DFT results

| crystal | space group | system | method | result |
|---|---|---|---|---|
| TiNiIrAl | F-43m | under 8 GPa pressure | r2SCAN meta-GGA | cell parameter a 5.930 Å; calculated density 10.37 g/cc; average nearest-neighbor distance ⟨dNN⟩ 2.568 Å; average of the 8 shortest interatomic distances from the Ir site 2.568 Å |
| Ag3Ga2 | P-3m1 | - | HSE06 hybrid DFT | average volume per atom 19 Å³ per atom |
| TiAuAl | F-43m | keeping the HfAuAl lattice | HSE06 hybrid DFT | computed energy band gap 1.0 eV |
| AgCuPS4 | I-4 | under biaxial strain of -4.5% in the (001) plane | HSE06 hybrid DFT | computed energy band gap 0.0 eV |